Calculated properties

CaPtF6 (No. 148)
functional: an optimally tuned hybrid with spin-orbit coupling
calculated energy gap: 7.55 eV

t-HfO2
functional: r²SCAN
hole self-trapping energy: 0.573 eV
hole polaron level above the VBM: 2.05 eV

CuPtSbS2 (No. 36)
functional: HSE
calculated direct gap Eg^dir: 1.03 eV
calculated band gap including spin-orbit coupling: 0.40 eV

ordered Hf0.5Zr0.5W2 (No. 216)
functional: r²SCAN
formation energy per atom: -0.15 eV per atom

Zr5B6 (No. 65)
functional: r²SCAN
calculated density: 6.22 g/cc
E_hull (compound itself excluded from the hull): 49 meV/atom
E_coh per atom: 6.78 eV per atom
N(EF): 0.45 per eV per atom

Mo3Al2C (P4132)
functional: r²SCAN+rVV10
shear modulus: 93 GPa
Young's modulus: 247 GPa

Zr3VFe8 (No. 156)
functional: r²SCAN
average energy of a set of vacancies: 1.89 eV

AlSiCN (No. 26)
functional: r²SCAN
remark: no self-trapped carrier was found
hole self-trapping energy: 0.00 eV

Bi2O2Se (001) surface (No. 139)
functional: band alignment in G0W0 (on r²SCAN's bands)
remark: about 0.8 eV less on a face of like energy
limiting energy barrier from CdTe calculated with one-shot GW: -0.50 eV

Pb2TeO5 (No. 15)
functional: HSE
calculated direct gap Eg^dir: 3.76 eV
calculated band gap including spin-orbit coupling: 3.31 eV
calculated density: 8.63 g/cc
E_hull (compound itself excluded from the hull): -25 meV/atom
experiment: density = 8.806 g/cm³ (ottoite, calculated from X-ray cell)

Nb3B3C (131) surface (No. 63)
functional: r²SCAN
surface energy γ: 2.30 J/m^2

CaCd2Te3 (No. 9)
functional: r²SCAN+rVV10
calculated density: 4.78 g/cc
E_hull (compound itself excluded from the hull): 135 meV/atom
E_coh per atom: 2.92 eV per atom

Ba4MgAg3 (No. 25), neutral Vac_Mg
functional: GGA-PBEsol
total magnetic moment change ΔM upon vacancy formation: 0.00 Bohr magnetons

La8MgAl7O24 (No. 221)
functional: r²SCAN
calculated density: 6.44 g/cc
E_hull (compound itself excluded from the hull): 31 meV/atom
E_coh per atom: 6.68 eV per atom
N(EF): 0.35 per eV per atom

In7SbSe20 (No. 8)
functional: HSE
calculated band gap including spin-orbit coupling: 1.30 eV

Hf3C2 (No. 12), slab: large
functional: r²SCAN
ΔE_F* (r2SCAN): -2.766 eV

Rb2SnO3 (No. 63)
functional: HSE
calculated direct gap Eg^dir: 3.94 eV
calculated band gap including spin-orbit coupling: 3.94 eV
calculated density: 4.84 g/cc
E_hull (compound itself excluded from the hull): -39 meV/atom

NaBiTe2 (No. 166)
functional: r²SCAN+rVV10
net magnetization: 0.00 Bohr magnetons per atom

Cs2CuNbS4 (No. 70)
functional: r²SCAN
net magnetization: 0.00 Bohr magnetons per atom

Lu3MgCo2 (P4/mmm)
functional: r²SCAN
B0: 66 GPa

TiBe4 (I4/mmm)
functional: r²SCAN
shear modulus: 100 GPa
Young's modulus: 237 GPa

Zn3Al2Te6 (20-1) surface (No. 5)
functional: r²SCAN
surface energy γ: 0.32 J/m^2

xanthiosite (Ni3(AsO4)2)
functional: r²SCAN+U
formation energy per atom: -1.41 eV per atom
experiment: Ni3(AsO4)2 (phase not stated): formation enthalpy = -1849.3 kJ/mol (298.15 K)

Ca7Ag16BiSe16 (P-3m1)
functional: r²SCANh
calculated density: 6.18 g/cc
E_hull (compound itself excluded from the hull): 35 meV/atom

Hf2VFeAl2 (111) surface (No. 38)
functional: r²SCAN
surface energy γ: 2.16 J/m^2

CdIn4As4Se (R3m)
functional: HSE
hole Fermi surface complexity factor (HSE06): 1.6
minimum effective mass of holes over all directions at the HSE06 level: 0.20 m0
HSE06 hole effective mass along the heaviest direction: 7.76 m0
minimum vertical separation between the two highest valence bands near the VBM (HSE06): 0.13 eV
assured p-type complexity factor at the HSE06 level: 1.6
assured DOS mass md* for holes from HSE06: 0.41 m0

beta1-K2ThF6
functional: r²SCAN+rVV10
calculated density: 5.06 g/cc
E_hull (compound itself excluded from the hull): -34 meV/atom
E_coh per atom: 5.43 eV per atom
experiment: density = 4910 kg/m³, or 4.91 g/cm³ (hexagonal)

Ca4Ir6O19 (I23), (100) surface
functional: r²SCAN
electron work function: 5.28 eV

eitelite Na2Mg(CO3)2 (0001) surface
functional: band alignment in G0W0 (on r²SCAN's bands)
G0W0 ionization potential of the most stable surface: 7.43 eV
depth of the G0W0 conduction band minimum below the vacuum level at the most stable surface: -1.41 eV

AgB3O5 (100) surface (No. 33)
functional: r²SCAN
E_vac − E_VBM: 7.26 eV

beta-SiB3, Ga_i
functional: r²SCAN, against HSE06's band edges
deepest defect energy level (above the VBM or below the CBM, whichever is closer): 0.74 eV

chalcopyrite MgGeAs2
functional: the study of doping limits (r²SCAN, against HSE06's band edges)
CBM energy minus n-type Fermi-level pinning energy: 0.10 eV
p-type pinning level E_pin − E_VBM: 0.15 eV
lesser of the p-type doping limit above EV and the n-type doping limit below EC: 0.10 eV